DFT results

Q: What does r2SCAN give for a neutral cobalt vacancy defect (Vac<sub>Co</sub>) in Al<sub>9</sub>Co<sub>2</sub> in P2<sub>1</sub>/c, monoclinic (at the Co-rich extreme)?
A: The formation energy without structural relaxation is 2.61 eV and the ΔM<sub>net</sub> is 0.0 μ_B.

Task: estimate the r²SCAN+rVV10 with HSE06 band edges result for a lithium substitutional on cadmium (Li<sub>Cd</sub>) in Cd<sub>3</sub>Te<sub>2</sub>Se in Cc, monoclinic (4a (0, 0.08, 0)).
Answer: charge-state transition level (0/-) referenced to the VBM 0.05 eV and charge-state transition level (0/-) under the CBM 1.42 eV

Q: What does r2SCAN give for the (021) surface of matteuccite (NaHSO<sub>4</sub>·H<sub>2</sub>O) (top layer Na, then 2 O and, on the other side, top layer H, then O)?
A: The average surface energy is 0.30 J m-2 and the mean tensile surface stress averaged over in-plane directions is 0.5 N/m.

Task: estimate the HSE06 result for a nitrogen substitutional on oxygen (N<sub>O</sub>) in T-NbYO<sub>4</sub> (remark: further charges may be stable).
Answer: charge-state transition level (3+/+) referenced to the VBM 1.85 eV, charge-state transition level (3+/+) under the CBM 3.60 eV, charge-state transition level (+/-) referenced to the VBM 2.00 eV and charge-state transition level (+/-) under the CBM 3.46 eV